compound  system  functional  remark  initial-state contribution to the O 1s binding energy shift from the average over O atoms in the defect-free film [eV]  initial-state chemical shift of the O 1s XPS binding energy from the same atom's defect-free value [eV]
InGaZnO4 (amorphous)  O atom (bonded to 2 In and 1 Ga; 3.98 Å from the defect) at interstitial H (charge +1; as a hydroxyl; nearest metals Ga at 2.3 Å, In at 2.7 Å, In at 2.8 Å, Ga at 2.8 Å and In at 3.0 Å)  r2SCAN  not checked against measurements; a learned potential made the glass; without the cell's charged background, about 0.2 eV higher per unit of positive charge; with the core hole its sign may differ  0.05  0.04